{"compound": "AlPd2SbTi2", "space_group": "I-42d", "method": "DFT (PBEsol)", "enthalpy of formation [eV/atom]": -0.62}
{"compound": "AlGa3Ir2Mn4Pt2Rh4", "space_group": "Fmm2", "method": "DFT (PBEsol)", "enthalpy of formation [eV/atom]": -0.48}
{"compound": "AgORa2ReS5", "space_group": "I4mm", "method": "SCAN", "remark": "doubtful: it includes the strain energy of another functional's geometry", "enthalpy of formation [eV/atom]": -1.13}
{"compound": "MoPt4W", "space_group": "P4/mmm", "method": "DFT (r2SCAN)", "enthalpy of formation [eV/atom]": -0.33}